{"formula": "monoclinic HfO2", "case": "Si–Sc defect pair (Si(Hf)–Sc(Hf)), charge -2, spin 1/2, about C1 symmetry, nucleus: Sc with 7 O at 2.05 to 2.31 Å, part of the defect, 2.88 Å from the atom with the most spin", "xc": "DD-PBE0 on HSE06 geometries", "remark": "not checked against measurements", "nuclear quadrupole coupling constant of ⁴⁵Sc [MHz]": -10.6}
{"formula": "C", "sg": "Fd-3m", "case": "Sc on C's site, charge 0, spin 1/2, about Cs symmetry, nucleus: Sc with 12 C at 1.86 to 2.64 Å, part of the defect, 1.86 Å from the atom with the most spin", "xc": "PBEsol on HSE06 geometries", "remark": "not checked against measurements", "nuclear quadrupole coupling constant of ⁴⁵Sc [MHz]": 12.9}
{"formula": "tetragonal SrTiO3", "sg": "I4/mcm", "case": "Na on Sr's site next to Sc on Ti's site, charge -1, spin 1/2, about C1 symmetry, nucleus: Sc with 6 O at 2.03 to 2.09 Å, part of the defect, 4.32 Å from the atom with the most spin", "xc": "HSE06 hybrid DFT", "remark": "not checked against measurements; this charge is never the stable one; some of the distortion may be the host's own", "nuclear quadrupole coupling constant of ⁴⁵Sc [MHz]": 5.50, "EFG asymmetry parameter η": 0.88}